[r2SCAN ΔSCF] anatase titanium(IV) oxide in #141, defect pair of Al replacing Ti and a vacancy on the O sublattice, charge +1, atom: Ti with 5 O at 1.84 to 1.94 Å, 2.1 Å from the defect (remark: such values missed their lab check, which had only other elements; HSE06 may give another structure): binding-energy shift of the Ti 2p photoemission peak from its position in the defect-free material = -0.25 eV, initial-state contribution to the Ti 2p core-level shift relative to the perfect crystal = -0.44 eV, core-hole screening component of the titanium 2p XPS chemical shift vs. the defect-free crystal = 0.19 eV
[PBEsol ΔSCF on r2SCAN geometries] amorphous HfO2 film with TiN(001) top and bottom electrodes and 5.2 × 10¹⁴ cm⁻² of extra oxygen, Ti atom (bonded to 5 N at 1.94 to 2.12 Å; 4.1 Å from the defect's centre; 0.3 Å into the electrode from the electrode's outer plane) at H on O's site (2.6 Å into the amorphous HfO2 from the electrode's outer plane) in a stack (remark: atoms' shifts narrowly missed their lab check; one small model of the interface; the stack has a lower, rebuilt form; atoms move off their sites): Ti 2p core-level shift relative to the same atom in the defect-free structure = -0.53 eV, contribution of initial-state effects to the titanium 2p XPS shift compared with the same atom without the defect = -0.05 eV, final-state relaxation contribution to the Ti 2p BE shift vs. the same atom with no defect = -0.48 eV